Calculations on Hf4CoIr3Sb4 (space group P-43m) with DFT-LDA yield a mean atomic volume of 19.4 A^3/atom.